Computed values

Calculations on rhombohedral yttrium orthoaluminate (R32) with HSE06@PBE yield a calculated energy gap of 5.98 eV.

With MACE-MPA-0+D3(BJ) (machine-learned potential), we obtain for rhombohedral InGa3P4 (R3m) a V/N of 21.6 Å³/atom.